Computed values

Q: What does HSE06 on r2SCAN geometries give for a Ga atom (bonded to 4 O; 3.85 Å from the defect) (the lower in coupling of 2 such) at an O vacancy (charge +2; the missing O was bonded to 1 Ga and 3 Zn; nearest metals Ga at 2.1 Å, Zn at 2.7 Å, Zn at 2.8 Å, Zn at 2.9 Å and Ga at 3.2 Å) in amorphous oxide of Ga and Zn in the atomic ratio 1:1 (remark: such values missed their lab check; a learned potential made the glass; includes a lasting rearrangement of the glass)?
A: The gallium-71 quadrupolar coupling C_Q is -17.6 MHz.

Q: What does r2SCAN with semicore states give for a Ga atom (bonded to 5 O at 1.88 to 1.95 Å) in amorphous oxide of In and Ga in the atomic ratio 1:5 (defect-free, quenched sample 4) (remark: such values missed their lab check; a learned potential made the glass)?
A: The gallium-71 quadrupolar coupling C_Q is -7.9 MHz.

Q: What does LAK on r2SCAN geometries give for a Ga atom (bonded to 4 O at 1.78 to 1.90 Å) in amorphous oxide of Ga and Zn in the atomic ratio 5:1 (defect-free, quenched sample 3) (remark: such values missed their lab check; a learned potential made the glass)?
A: The gallium-71 quadrupolar coupling C_Q is -22.4 MHz.

Task: estimate the r2SCAN with semicore states result for a Ga atom (bonded to 4 O at 1.83 to 1.93 Å) in amorphous InGaZnO_x (In/Ga/Zn molar ratio 1/4/1) (defect-free, quenched sample 5) (remark: such values missed their lab check; a learned potential made the glass; the sign means little, as η is near 1).
Answer: gallium-71 quadrupolar coupling C_Q -17.1 MHz